Simulation summary

MACE-MPA-0 (machine-learned potential) gives the La-Ag-Ga-In compound LaAgGaIn (#216) (remark: without LO-TO splitting) a highest-frequency Γ mode without LO–TO splitting of 125 cm-1.